Computed values

According to ωB97X-D3(BJ), the transition state of the gas-phase abstraction Ga(C2H5)3 + O → Ga(CH3CH)(C2H5)2 + OH (triplet path) has a C-H distance (breaking bond) of 1.29 Å, a C-H Mayer bond order (breaking bond) of 0.54, a forming O–H bond length of 1.22 Å and a Mayer bond order of the forming O-H bond of 0.43.
According to hybrid DFT (HSE06), a defect pair of Be at the Al position and an Al monovacancy in 2H-AlN (in its lowest form at each charge) (remark: the spin is unsure; its two charges lie on unlike sites or axes; not checked against measurements) has a (0/−1) charge transition level above the VBM of 1.51 eV, a ∂(ε(0/-1) − E$_{VBM}$)/∂P of -12 meV/GPa and a rate of change with pressure of E$_{C}$ − E$_{T}$ for the (0/-1) level of 56 meV/GPa.
At the harmonic transition-state theory on RPBE//rev-vdW-DF2 level, Ni(TMEDA)(CH$_{3}$)Cl* + H* → Ni(TMEDA)Cl* + CH$_{4}$* on Ni(111) (tmeda: tetramethylethylenediamine) (remark: only an estimate, as no saddle converged; further bonds break past the saddle) shows a common logarithm of the rate constant of the forward reaction in s⁻¹ per site, at 200 °C and unit coverages of 2.4, a common logarithm of the rate constant of the forward reaction in s⁻¹ per site, at 300 °C and unit coverages of 4.3, a common logarithm of the rate constant of the forward reaction in s⁻¹ per site, at 400 °C and unit coverages of 5.6 and a common logarithm of the rate constant of the back reaction in s⁻¹ per site, at 300 °C and unit coverages of -10.3.
At the r²SCAN molecular dynamics level, the recoil ejection of Hf(NH3) from the surface of aminated monoclinic HfO2(001), with 3.8 bridging NH2 and 3.8 bridging OH per nm², then modified (added HF: 0.9 per nm²) (kick along the outward normal to the group Hf(NH3) as a whole, which has 5 Hf-O and 1 Hf-F bonds to the surface and whose Hf lies 2.72 Å below the highest atom, 1.06 nm² cell at 0 K, one trajectory after a recoil of 19.27 eV, the departing fragment being the kicked atoms with any ligands that hung on them, less any that have broken away) (remark: may be off, as the trajectory didn't conserve energy well) shows a height gained by the departing fragment at t = 11.8 fs of 0.51 Å, a height gained by the departing fragment at t = 25.3 fs of 1.04 Å, a height gained by the departing fragment at t = 38.8 fs of 1.52 Å, a height gained by the departing fragment at t = 55.3 fs of 2.03 Å, a height gained by the departing fragment at t = 74.8 fs of 2.52 Å and a height gained by the departing fragment at t = 98.8 fs of 3.00 Å.
At the hybrid DFT (HSE06) level, Ge at the La position in hexagonal La$_{2}$O$_{3}$ (net spin 0 μB at charge +1 and 1 μB at charge 0) (remark: one charge is never the lowest (negative U); the host also self-traps holes; from an extrapolated curve; such barriers missed their lab check, and real ones can be far lower) shows a Marcus barrier for hole capture in charge state 0 of 0.69 eV.
At the HSE06 on r²SCAN geometries level, an O vacancy holding one H (charge 0; as H on metal; the missing O was bonded to 3 Ga; nearest metals Ga at 1.9 Å, Ga at 2.0 Å, Ga at 2.4 Å, Zn at 2.9 Å and Zn at 3.4 Å) in non-crystalline Ga-Zn oxide of metal composition Ga:Zn = 1:1 (remark: not checked against measurements; a learned potential made the glass; it may ionize in a larger cell; this form is never the stable one in HSE06) shows a standard deviation of the full EPR spectrum due to In, Ga and H hyperfine splittings of 152.8 mT, a standard deviation of the full EPR spectrum due to In, Ga and H hyperfine splittings excluding the largest-contributing nucleus of 59.2 mT and an unpaired-spin participation ratio relative to the cell size (about 160 atoms) of 0.028.
According to optB88-vdW//rev-vdW-DF2, CH$_{3}$CH$_{2}$I* → CH$_{3}$CHI* + H* on Ru(0001) precovered with 9.8 CO/nm² (1.02 nm² cell) (remark: not checked against measurements; an adsorbed state may be short-lived) has a reaction energy at infinite separation of the adsorbed species of 0.86 eV.
According to r²SCAN+rVV10//rev-vdW-DF2, AlH(CH3) adsorbed on Al-terminated θ-CuAl2(001) precovered with 1.1 iPr-amd per nm² (1.83 nm² cell, iPr-amd: N,N'-diisopropylacetamidinate) (remark: the same calculation in rev-vdW-DF2 missed its lab check on clean surfaces) has a formation energy from bulk Al and gaseous CH$_{4}$ of 0.03 eV.
According to PBE0-D3(BJ) on r²SCAN+rVV10 geometries, one triplet O2 molecule in glassy Sc$_{2}$O$_{3}$ (at one cell's lowest site, centred 2.02 Å from the nearest atom of the undisturbed glass, closest contact O to O 2.40 Å) (remark: not checked against measurements; a learned potential made the glass; bonds of the glass change; the search can miss sites where the gas takes an electron or reacts) has a binding energy of the dissolved species in the host (free gas as zero, negative if bound) of 1.12 eV.
According to optB88-vdW on rev-vdW-DF2 geometries, an ordered monolayer of the phosphonic acid C18H39O3P (R-PO(OH)2 → RPO3H* + ½ H2, R = octadecyl) on bare (111)-oriented palladium surface (5.09 molecules per nm², 1 per cell) (remark: this kind of calculation missed its lab check; r2SCAN+rVV10's magnetism here may be an artefact; such changes were mostly too negative; noisy by about 0.05 eV) has a change in work function after coating (Δφ) of -1.65 eV.
According to RPBE on rescaled r²SCAN geometries, a freestanding NW (wire axis ∥ [111], D = 0.65 nm) of cubic TaN [Fm$\bar{3}$m] (24 atoms per repeat, as Ta12N12) (remark: partly reconstructed from the ideal cut; functionals differ widely on its moments) has a maximum atomic magnetic moment of 0.00 μ_B.
According to r²SCAN+rVV10, a H monomer on Au(100) has a shortest interatomic distance to Au at the equilibrium adsorption site (lowest in energy) of 1.76 Å, a Δz from the clean surface's topmost atom, at the most stable binding site of 1.00 Å, a QTAIM (Bader) charge at the minimum-energy site of -0.06 e and an abs(μ$_{spin}$) on the adatom (Hirshfeld, lowest site) of 0.00 μ_B.
According to HSE06 on r²SCAN geometries, an O atom (bonded to 3 Ga; 3.29 Å from the defect) at interstitial H (charge +1; as a hydroxyl; nearest metals Ga at 2.5 Å, Ga at 2.5 Å, Ga at 2.8 Å, Ga at 2.8 Å and In at 3.0 Å) in amorphous oxide with a metal composition of In:Ga:Zn = 1:4:1 (remark: such values missed their lab check; a learned potential made the glass) has an electric quadrupole coupling constant C_Q of the O-17 nucleus of 5.63 MHz.
According to hybrid DFT (HSE06), a defect pair of Al at the Sn position and Nb at the Sn position in rutile SnO$_{2}$ (charge +1, spin 1/2, about Cs symmetry, nucleus: Sn with 6 O at 2.05 to 2.10 Å, 4.63 Å from the atom with the most spin, mean of 2 alike) (remark: the isotropic part lacks core polarization) has a smallest-magnitude ¹¹⁹Sn A-tensor principal component of 25.6 MHz, a ¹¹⁹Sn HFC tensor principal value (second largest in magnitude) of 30.3 MHz and a principal ¹¹⁹Sn hyperfine coupling constant of largest magnitude of 30.4 MHz.
At the DFT (r2SCAN) level, interstitial carbon near the 4H-SiC(0001)/Al$_{2}$O$_{3}$ interface (0.6 Å into the amorphous Al2O3 from interface 2, the C face, (000-1), of 4H-SiC against Al2O3, bonded to 1 C + 1 O at charge +2, bonded to 1 Al + 1 C + 1 O at charge -4, Fermi level at the VBM of 4H-SiC, against graphite) (remark: one site in one model; includes a wider rearrangement of the stack; not checked against measurements) shows a formation energy (q = 0) of -0.16 eV and a formation energy (q = -1) of 2.29 eV.
At the r²SCAN+rVV10//rev-vdW-DF2 level, the reaction Ni(CH2CHCH2)(Cp)* → Ni(Cp)* + CH2CHCH2* on Ni/Si-terminated NiSi(111) precovered with 1.9 (Cp) per nm² (1.54 nm² cell) (remark: the same calculation in rev-vdW-DF2 missed its lab check on clean surfaces' barriers; the clean surface was searched harder than the layer; DFT didn't follow the whole path; the clean surface's cell may differ in width; it binds differently on the clean surface) shows a ΔE$_{a}$,app (covered − clean), with gas-phase reference states of -0.11 eV.
According to a mean-field microkinetic model on optB88-vdW//rev-vdW-DF2 (worse than guessing on published processes), Mo₂N thermal ALD using Mo(C₆H₆)₂ as the first precursor and (CH₃)₂NNH₂ as the second, on the Mo/N-terminated β-Mo₂N(001) substrate (doses: 10 Pa for 2 s then 100 Pa for 10 s, with 5 s purges) (remark: this model missed its lab check; the model lacks some of a nitride's states, so a lack of growth may be false; the model has no sink for the precursor's carbon, so any that stays limits growth; saturation is unsure, as dense layers rebuild the surface; no growth of Mo2N, with solid C favoured; that may be false, as this functional puts deposition too far uphill) has a net Mo growth per cycle at 400 °C of 0.00 atoms/nm² and a net N growth per cycle at 400 °C of 0.00 atoms/nm².
At the hybrid DFT (HSE06) level, a Si dangling bond (backed by two Si and one Ge, a centre of the Pb family) with added O near the interface of SiO2 on Si0.75Ge0.25(001) strained to Si (0.9 Å into the Si0.75Ge0.25 from interface 1) (remark: one site in one model; the passivant also bonds to other atoms; its rebonding leaves an atom further out short of a bond; this method missed its lab check) shows a Fermi contact coupling of 29Si at the atom carrying the most spin, charge state 0 of -328.9 MHz.
At the r²SCAN-D4//ωB97X-D3(BJ) level, the product complex of the gas-phase protolysis MnCp2 + CH3SH → Mn(CH3S)Cp + CpH (sextet) (remark: not checked against measurements; a ground state's spin is unsure) shows a H − H(separated reactants) at 298 K of -17.6 kJ/mol.
According to r²SCAN+rVV10//rev-vdW-DF2, the step with initial state cyclo[CCCHCHCH]* and final state CCHCHCHC* on Ir (100) (remark: the same calculation in rev-vdW-DF2 missed its lab check) has an activation energy from the adsorbed reactant of 1.04 eV.
At the ωB97M-V/C-PCM//B3LYP-D4 level, the reaction of the F⁻ anion with the silicon nitride model compound Si(OH)$_{3}$-NHSiH$_{3}$ to break the Si–N bond under aqueous conditions (4 further explicit waters, etchant at 1 mol/L, associative path) (remark: this method missed its lab check; the change with temperature is unreliable; ωB97M-V's Si-N barriers are far below those from measured etch rates) shows a log10 of the pseudo-first-order Eyring rate constant per bond in s⁻¹ at 80 °C and 1 mol/L etchant of 2.8.
According to PW6B95-D3(BJ)//ωB97X-D3(BJ), the product complex of the gas-phase protolysis InCp + CH3SH → In(CH3S) + CpH (singlet) (remark: not checked against measurements) has a H − H(separated reactants) at 298 K of 22.3 kJ/mol.
According to hybrid DFT (HSE06), interstitial molecular O$_{2}$ in amorphous In-Ga-Zn-O with In:Ga:Zn of 3:2:1 (remark: a learned potential made the glass; not checked against measurements; it may sooner change its charge at most sites; a lower hop is often missed; one hop doesn't show how mobile it is; the sites that gave a value needn't be typical) has a standard deviation σ over sites neighbouring voids of the smallest energy barrier for O$_{2}$ to reach another site in one jump in the 0 charge state of 0.30 eV.
According to r²SCAN+rVV10, Sn/β-Si$_{3}$N$_{4}$(0001) (single adatom, clean surface) (remark: this method missed its lab check on barriers; the surface is metastable, as it has a lower form) has an activation energy for adatom hopping along the easiest direction of 0.732 eV.